## Hf2MoTiN4 [I4/mmm]
optB86b-vdW results
DOS within ~0.2 eV of E<sub>F</sub>: 0.577 states/eV per atom